First-principles data

| formula | space group | system | method | remark | result |
|---|---|---|---|---|---|
| monoclinic ZrO<sub>2</sub> | P2<sub>1</sub>/c | complex formed by a substitutional tantalum impurity at the zirconium site and a substitutional scandium impurity at the zirconium site (TaZr–ScZr), minimum-energy configuration at every charge state | HSE06 hybrid DFT | the supercell may bias an open shell's anisotropy; its two charges lie on unlike sites or axes; not checked against measurements | transition level above the valence band top at a hydrostatic volume change of -1.5% (0/-1) 4.859 eV; transition level above the valence band top at a hydrostatic volume change of +1.5% (0/-1) 4.792 eV; transition level above the valence band top at -2% biaxial strain in the (001) plane (0/-1) 4.993 eV; transition level above the valence band top at +2% biaxial strain in the (001) plane (0/-1) 4.691 eV; transition level above the valence band top at -1% strain under uniaxial stress along [100] (0/-1) 4.865 eV; transition level above the valence band top at +1% strain under uniaxial stress along [100] (0/-1) 4.765 eV |
| w-AlN | - | complex formed by a nitrogen-site vacancy and a substitutional sulfur impurity at the nitrogen site (VN–SN), minimum-energy configuration at every charge state | HSE06 hybrid DFT | not checked against measurements | transition level above the valence band top at a hydrostatic volume change of -1.5% (0/-1) 4.947 eV; transition level above the valence band top at a hydrostatic volume change of +1.5% (0/-1) 4.899 eV; transition level above the valence band top at -2% biaxial strain in the (001) plane (0/-1) 5.104 eV; transition level above the valence band top at +2% biaxial strain in the (001) plane (0/-1) 4.734 eV; transition level above the valence band top at -1% strain under uniaxial stress along [100] in the most favourable orientation (0/-1) 4.957 eV; transition level above the valence band top at +1% strain under uniaxial stress along [100] in the most favourable orientation (0/-1) 4.887 eV |